First-principles data

According to DFT (r2SCAN), an O atom (bonded to 1 In, 1 Ga and 1 Zn; 3.37 Å from the defect) at interstitial H (charge -1; as a hydroxyl; nearest metals Zn at 2.3 Å, In at 2.4 Å, In at 2.5 Å, In at 3.0 Å and In at 3.2 Å) in amorphous mixed oxide of indium, gallium and zinc in the atomic proportions 3:1:1 (remark: not checked against measurements; a learned potential made the glass; it may ionize in a larger cell; metals trap two of the electrons, and in HSE06 such forms are almost never as stable as charge +1; without the cell's charged background, about 0.2 eV higher per unit of positive charge; with the core hole its sign may differ) has an initial-state O 1s core-level shift (CLS) from the mean O binding energy in the defect-free film of -0.27 eV and an initial-state contribution to the O 1s binding energy shift, referenced to the same atom with no defect present of -0.10 eV.

At the PW6B95-D3(BJ)//ωB97X-D3(BJ) level, the reactant complex of the gas-phase oxidative addition Ru(CH2CHCH2)2 + HCl → RuH(CH2CHCH2)2Cl (singlet) (remark: not checked against measurements) shows a 298 K enthalpy referenced to the isolated reactants of -36.8 kJ mol⁻¹.

At the r²SCAN ΔSCF on r²SCAN+rVV10 geometries level, a C atom (in C8H21N2Si; bonded to 3 H and C; one of 4 alike) of reacted SiH2(NEt2)2 (split into C8H21N2Si (on O) and H (on Mo)) on Mo(110)-(2×1)-O (θ = 1/2, 3-fold hollow sites) (adsorbed at an areal density of 0.55/nm²) (remark: its lab check passed, but had no case like this; other products may be lower; the hole is probably overscreened in this small cell) shows a C 1s binding energy (referenced to the Fermi level, calibrated to one measured line) of 285.00 eV.

At the r²SCAN on HSE06 geometries level, Ag on Ti's site in tetragonal SrTiO3 (I4/mcm) (charge 0, spin 1/2, about C1 symmetry, nucleus: O with 1 Ag at 1.97 Å, 1 Ti at 2.02 Å and 3 Sr at 2.59 to 2.83 Å, 1.97 Å from the atom with the most spin) (remark: this charge is never the stable one; some of the distortion may be the host's own; in a test radical the isotropic part was over 25% off the all-electron value) shows a ¹⁷O Fermi contact term of -15.9 MHz and a ¹⁷O anisotropic HFCC A_aniso (A∥ = A_iso + 2A_aniso) of -6.58 MHz.

According to HSE06 on r²SCAN+rVV10 geometries, wurtzite AlN with Mg on 16.7% of the cation sites and Hf on 16.7% of the cation sites ((0001) film at +1% biaxial strain, one quasi-random Al32Mg8Hf8N48 cell, uniform polarization reversal through the layered hexagonal structure) (remark: not checked against measurements) has an energy barrier for polarization reversal of 195.8 meV per formula unit.

According to r²SCAN+rVV10, the band of the antisymmetric Al-C stretch of CH3 bonded to Al (the lower in wavenumber of 2 such; 2 modes per cell) at the reacting site after the step O-SiMe3* + Al2Me6 → O-Al2Me5* + SiMe4 (earlier: SiMe3(NMe2) binds at O-H and loses NMe2 as HNMe2) on hydroxylated α-Al₂O₃(0001) surface with 15.3 bridging OH groups per nm² (in-plane cell area of 1.4 nm²) (remark: the product may have lower forms) has an average interatomic distance in the bonds that stretch of 2.001 Å and a Cartesian force constant of the bonded pair projected onto the bond axis of 9.7 eV/Å².

At the DFT-PBEsol level, (0001) cleavage with He occupying interstitial sites on the fracture plane in Co (P6₃/mmc, no. 194) (1 He per 4 primitive in-plane unit cells (planar density 4.78 × 10¹⁴ cm⁻²), electrically neutral cell, cleaved between layers initially 1.98 Å apart, He on the relaxed fracture surface) (remark: the height means little; the guest has left the surface) shows a He height above the topmost host atom of 4.77 Å.

According to RPBE, Ge at the coincidence interface of Ru(0001) with β-Si₃N₄(0001) (Γ = 1/1.58 atoms/nm², 25:3 interface supercell, twisted by 30°, Si₃N₄ lattice strained 2.6% and 2.6%) (remark: the same calculation in r2SCAN missed its lab check; an idealized interface, with no sites tried inside the Si3N4; the fracture surfaces are metastable) has a solute-induced change in the work of separation per solute atom in the Rice-Wang model, solute on the Ru side after fracture (negative = embrittling) of -0.45 eV.